Computed values

formula; space group; case; theory; remark; computed bandgap [eV]; measured
orthorhombic La2SbN; Cmce; -; HSE06 hybrid DFT; without spin-orbit coupling; 0.2; -
monoclinic Sn2Li2S3; C2/m; -; HSE06 hybrid DFT; -; 1.6; -
monoclinic CdHg2I6; C2/c; -; HSE06 hybrid DFT; -; 2.6; -
trigonal barium calcium niobate; P-3m1; -; r2SCAN meta-GGA; -; 3.3; -
triclinic CrCa16Si7O32; P1; -; HSE06 hybrid DFT; -; 4.0; -
monoclinic Ag2Ba2Te3; C2/m; -; r2SCAN+rVV10; -; 1.4; -
Bi7RhBr8; P21/c; -; HSE06 hybrid DFT; -; 1.3; -
monoclinic Cs2BH4; P2_1/m; -; r2SCAN+rVV10; -; 0.0; -
Mg16GeC7; Fm-3m; -; r2SCANh; -; 0.7; -
triclinic RuHg3Mg8S12; P1; -; HSE06 hybrid DFT; -; 1.9; -
tiemannite (mercury(II) selenide); -; -; HSEsol; -; 0.0; band gap = 0.0 eV (zero-gap material)
ZnBeSi2N4; Pc; no spin; r2SCAN meta-GGA; -; 5.1; -
trigonal Zn7HgGe8Te8O48; P312; -; PBE0; -; 4.3; -
cubic Cs4SiTe4; P-43n; -; HSE06 hybrid DFT; -; 2.8; -
monoclinic MoCa2O5; C2; -; HSE06 hybrid DFT; -; 4.5; -
trigonal Ta3TeI4Br3; P3m1; -; HSE06+D3; -; 1.4; -